* solid Zr(C5H5)(NMe2)2Cl, hypothetical molecular crystal isostructural with its titanium counterpart, space group P21/c, 4 formula units per primitive cell: rev-vdW-DF2 average Zr–Cl bond length 2.478 Å, average Zr–N bond length 2.040 Å, average Zr–C bond length 2.526 Å, shortest non-bonded Cl...H distance between molecules 2.64 Å, smallest intermolecular H–H separation 2.12 Å, shortest non-bonded C...H distance between molecules 2.71 Å